{"formula": "Ta_3 on bare Si(100)-p(2×2) featuring buckled surface dimers, no passivation", "case": "lowest-energy structure found, unreacted with the surface", "xc": "r²SCAN+rVV10", "remark": "this method missed its lab check; may include a change of the surface itself; an atom lies within the surface; rests on an intact structure that is metastable against reacting with the surface; the flat form isn't level", "binding energy per atom against isolated adatoms (positive if bound) [eV]": 0.11, "energy to detach one atom as an isolated adatom [eV]": 0.72}
{"formula": "wurtzite AlN with Mg on 16.7% of the cation sites and Zr on 16.7% of the cation sites", "case": "(0001) film at -3% biaxial strain, one quasi-random Al32Mg8Zr8N48 cell, single domain", "xc": "r²SCAN+rVV10", "remark": "not checked against measurements", "piezoelectric constant e33 [C/m²]": 1.58, "piezoelectric constant e31 [C/m²]": -0.77, "piezoelectric constant e15 [C/m²]": -0.58, "piezoelectric constant e31,f of a clamped film [C/m²]": -1.40}
{"formula": "hexagonal Hg (quicksilver)", "sg": "P6/mmm, #191", "case": "at the r2SCAN equilibrium geometry", "xc": "r²SCAN + spin-orbit coupling + Boltzmann transport with a constant mean free path", "remark": "the same calculation in r2SCAN missed its lab check; the lattice has imaginary phonons at 295 K in one or more functionals", "ordinary weak-field Hall coefficient at 295 K (negative if electron-like) (field along a) [×10⁻¹⁰ m³/C]": -11.8, "ordinary weak-field Hall coefficient at 295 K (negative if electron-like) (field along c) [×10⁻¹⁰ m³/C]": -10.4, "ordinary weak-field Hall coefficient at 295 K (negative if electron-like) (averaged over directions) [×10⁻¹⁰ m³/C]": -11.3}
{"formula": "alpha-quartz SiO2", "sg": "P3221", "case": "Ga on Si's site next to N on O's site, charge +1, spin 1/2, about C1 symmetry, nucleus: Si with 4 O at 1.58 to 1.73 Å, 2.83 Å from the atom with the most spin", "xc": "DFT-HSE06", "net spin on the atom (in its Voronoi cell) [electrons]": 0.004, "net s spin on the atom (in its PAW sphere) [electrons]": -0.001, "net p spin on the atom (in its PAW sphere) [electrons]": -0.002, "net d spin on the atom (in its PAW sphere) [electrons]": 0.002}
{"formula": "amorphous InGaZnO_x (In/Ga/Zn molar ratio 1/1/2)", "case": "O atom (bonded to 1 In and 3 Zn; 2.92 Å from the defect) at an O vacancy holding one H (charge -1; as H on metal; the missing O was bonded to 2 In and 2 Zn; nearest metals In at 1.7 Å, Zn at 1.9 Å, Zn at 2.0 Å, Zn at 2.6 Å and Zn at 3.3 Å)", "xc": "DFT-r2SCAN", "remark": "not checked against measurements; a learned potential made the glass; it may ionize in a larger cell; metals trap two of the electrons, and in HSE06 such forms are almost never as stable as charge +1; includes a lasting rearrangement of the glass; without the cell's charged background, about 0.2 eV higher per unit of positive charge; with the core hole its sign may differ", "initial-state O 1s binding-energy shift (relative to its element's mean in the defect-free film) [eV]": 0.07, "initial-state O 1s binding-energy shift (relative to the same atom without the defect) [eV]": -0.01}
{"formula": "Si-doped polar orthorhombic (Pca2_1) HfO2 with Si on 6.25% of the cation sites and uncompensated vacancies on 1.56% of the O sites", "case": "zero stress, one Hf30Si2O63 special quasirandom structure (SQS)", "xc": "DFT-PBEsol", "remark": "not checked against measurements", "mean static permittivity (at fixed strain)": 24.0, "mean optical permittivity": 5.29, "static permittivity along the long axis a (at fixed strain)": 19.9, "static permittivity along b (at fixed strain)": 26.8, "static permittivity along the polar axis c (at fixed strain)": 25.2}
{"formula": "polar orthorhombic (Pca21) ZrO2 with Ba on 3.12% of the cation sites and compensating vacancies on 1.56% of the O sites", "case": "(001) film at 0% biaxial strain, one quasi-random Zr31BaO63 cell, uniform polarization reversal through the tetragonal structure", "xc": "r²SCAN+rVV10", "remark": "not checked against measurements; the reversed state isn't stable", "barrier to reach the tetragonal phase [meV per formula unit]": 40.1}
{"formula": "an adatom of Ti on free-standing monolayer 2H-WSe2", "xc": "r²SCAN+rVV10", "remark": "the same atoms are lower as another defect; not checked against measurements", "binding energy of the free neutral atom to the sheet (positive if bound) [eV]": 1.56}
{"formula": "amorphous In-Zn mixed oxide with a molar In-to-Zn ratio of 1:1", "case": "Zn atom (bonded to 4 O; 3.00 Å from the defect) at interstitial H (charge -1; as H on metal; nearest metals Zn at 1.8 Å, In at 1.9 Å, Zn at 2.0 Å, Zn at 3.0 Å and In at 3.1 Å)", "xc": "DFT-r2SCAN", "remark": "not checked against measurements; a learned potential made the glass; it may ionize in a larger cell; usually not the lowest form at this charge; without the cell's charged background, about 0.2 eV higher per unit of positive charge; with the core hole its sign may differ", "initial-state Zn 1s binding-energy shift (relative to its element's mean in the defect-free film) [eV]": -0.24, "initial-state Zn 1s binding-energy shift (relative to the same atom without the defect) [eV]": 0.01}
{"formula": "an isolated pair of neutral N and Tl atoms", "case": "lowest electronic state found, spin-unrestricted", "xc": "scalar-relativistic r²SCAN", "net number of unpaired spins (0.5 Å apart)": 0.00, "net number of unpaired spins (0.6 Å apart)": 0.00, "net number of unpaired spins (0.7 Å apart)": 0.00, "net number of unpaired spins (0.8 Å apart)": 0.00, "net number of unpaired spins (0.9 Å apart)": 0.00, "net number of unpaired spins (1 Å apart)": 0.00}
{"formula": "GaAs (gallium monoarsenide)", "case": "N–vacancy complex (N_As–V_As), charge 0, spin 1/2, about C1 symmetry, nucleus: As with 4 Ga at 2.44 to 2.56 Å, 2.56 Å from the atom with the most spin", "xc": "PBEsol on HSE06 geometries", "remark": "this charge is never the stable one", "net spin on the atom (in its Voronoi cell) [electrons]": 0.070}
{"formula": "amorphous-phase GeSe2", "case": "reaction Se-Se + HF → Se-F + H-Se of one molecule with one Se-Se bond, at one 2.41 Å bond picked for a low transition state and for a low product, with the attacked Se bonded to 1 Ge and 1 Se, and the leaving Se to 1 Ge and 1 Se at an angle of 86° to the bond", "xc": "r²SCAN+rVV10", "remark": "a learned potential made the glass", "zero-point correction to the energy of the molecule beside the bond before it reacts (relative to the free gas and the empty glass) [eV]": 0.04, "zero-point correction to the transition-state energy (relative to the free gas and the empty glass) [eV]": -0.05, "zero-point correction to the reaction energy (from the free gas and the empty glass) [eV]": -0.01}
{"formula": "reaction Ni(CH2CHCH2)Cp(g) + AlI3(g) → NiAl(s) + 8/5 CpH(g) + 13/10 I2(g) + 2/5 HI(g)", "xc": "rev-vdW-DF2", "remark": "this method missed its lab check, putting depositions too far uphill", "electronic reaction energy [eV]": 1.21, "reaction free energy with each gas at 1 bar (200 °C) [eV]": 0.40, "reaction free energy with each gas at 1 bar (300 °C) [eV]": 0.24, "reaction free energy with each gas at 1 bar (400 °C) [eV]": 0.09}
{"formula": "m-phase HfO2(010) film between TiN(001) contacts with 3.7 added oxygen atoms per square nanometer", "case": "Ti atom (bonded to 5 N at 2.06 to 2.13 Å; 2.2 Å from the defect's centre; 2.1 Å into the electrode from the electrode's outer plane) at an N vacancy (4.2 Å into the electrode from the electrode's outer plane) in a stack", "xc": "DFT-r2SCAN", "remark": "one small model of the interface", "Bader charge of Ti (ground state) [e]": 1.60}
{"formula": "pristine Ru(0001)", "case": "inhibitor layer of acetic acid (bound by AcOH → C2H3O2* + ½ H2), 1.57 nm² periodic slab model", "xc": "r²SCAN+rVV10", "remark": "this method missed its lab check on layers' densities and losses", "reaction energy per added molecule (from 0 to 0.6 per nm²) [eV]": -1.55, "reaction energy per added molecule (from 0.6 to 1.3 per nm²) [eV]": -1.66, "reaction energy per added molecule (from 1.3 to 2.5 per nm²) [eV]": -1.73, "reaction energy per added molecule (from 2.5 to 3.2 per nm²) [eV]": -1.67, "reaction energy per added molecule (from 3.2 to 4.4 per nm²) [eV]": -1.78, "reaction energy per added molecule (from 4.4 to 5.1 per nm²) [eV]": -1.75}
{"formula": "non-crystalline Al2O3 with 7.2 surface OH groups per square nanometer", "case": "reaction O-H* + Ru(tmm)(CO)3 → O-Ru(CO)3(tmm·H)* (Ru(tmm)(CO)3 = tricarbonyl(trimethylenemethane)ruthenium), supercell area 1.11 nm², p_gas = 10 Pa", "xc": "transition-state theory on r²SCAN+rVV10", "remark": "this method missed its lab check on sticking probabilities; a lower path may exist; one patch of a glass that a learned potential made; the slab has a lower form; with estimated vibrations", "log10 of the prefactor of the reaction from the adsorbed state in s⁻¹ (250 °C)": 11.8, "log10 of the rate constant of the reaction from the adsorbed state in s⁻¹ (250 °C)": 2.9}